Calculated properties

ωB97M-V/SMD//B3LYP-D4 with no outer waters predicts that the aqueous conversion of [Hf(CH3O3S)(OH)3(H2O)2] (distorted octahedral, singlet, ligand bound by 1 sulfuryl O) to [Hf(CH3O3S)(OH)3(H2O)3] (capped octahedral, singlet, ligand bound by 1 sulfuryl O) (balanced by liquid water; ligand, in any protonation state: methanesulfonate) (remark: not checked against measurements) has a standard Gibbs energy change at 25 °C of 22.2 kJ/mol.

HSE06-D3(BJ)//r2SCAN+rVV10 gives the reaction H2O(g) → OH* + H* (dissociative adsorption; OH goes to the Si atom and H to the C atom) at an atom of a step's edge and a top atom bonded to it (bare C and bare Si) on otherwise H-covered 4H-SiC(0001) with bilayer steps (2.62 nm² cell) (remark: r2SCAN+rVV10 missed its lab check on barriers) an activation barrier (from the adsorbed state) of 0.30 eV, a transition-state energy (relative to the separated reactants) of -0.99 eV and a reverse barrier of 2.97 eV.

rev-vdW-DF2 gives the reaction Cu(hfac)2* → Cu(CF3C(O)CC(CF3)O)(hfac)* + H* on Al-terminated θ-CuAl2(001) precovered with 2.7 CH3 per nm² (1.83 nm² cell, hfac: hexafluoroacetylacetonate) (remark: the barrier may be too high, as the path starts above the reactants' lowest state; the surface itself rearranges) a C-H distance in the transition state (breaking bond) of 1.83 Å, a magnitude of the transition state's imaginary frequency (rigid slab) of 1308 cm-1, a net Bader charge on the adsorbate in the transition state of -6.08 e and a zero-point correction to the forward barrier of -0.23 eV.

LAK with a full core hole on r2SCAN geometries predicts that an O atom (neighbours In at 2.09 Å (which has 4 O), In at 2.16 Å (6 O), In at 2.17 Å (6 O), In at 2.39 Å (6 O)) in a-InGaZnO₄ (cooling rate 3 K/ps) (undefected host, quenched structure no. 3, broadening width 1 eV, energies corrected to reproduce the experimental peak in ZnO) (remark: such values missed their lab check; a learned potential made the glass) has an onset of the O K-edge absorption (where the cross-section reaches 0.25 Mb) of 531.58 eV, a centroid of the O K-edge absorption (over 528 to 548 eV) of 538.34 eV, a peak energy of the O K-edge absorption (1st of 3 peaks) of 533.4 eV, a peak energy of the O K-edge absorption (2nd of 3 peaks) of 537.6 eV and a peak energy of the O K-edge absorption (3rd of 3 peaks) of 544.9 eV.